DFT results

Mo on In's site next to a vacancy of In in bixbyite In2O3 (Ia-3) (charge +1, spin 1/2, on the In site with 6 O at a mean 2.18 Å and the In site with 6 O at a mean 2.19 Å, about C1 symmetry, nucleus: In with 6 O at 2.13 to 2.22 Å, 4.16 Å from the atom with the most spin) was studied in DD-PBE0 on HSE06 geometries (remark: this charge is never the stable one; the isotropic part lacks core polarization), where its isotropic ¹¹⁵In hyperfine coupling a equals -17.7 MHz and its axial ¹¹⁵In hyperfine coupling b (A∥ = a + 2b) equals 0.76 MHz.